[r2SCAN+rVV10] Zr₆Rb₄CCl₁₈ [C2/m, no. 12]: electron density of states mass = 9.2 m_e, effective density of conduction states at 300 K = 7e+20 per cm³, distance to the next conduction band = 0.86 eV, hole mass = 17 m_e, hole density of states mass = 11 m_e, effective density of valence states at 300 K = 9.7e+20 per cm³
[GW (G0W0@r2SCAN)] Sr2La2CoW2O12 [R-3m]: computed band gap = 1.9 eV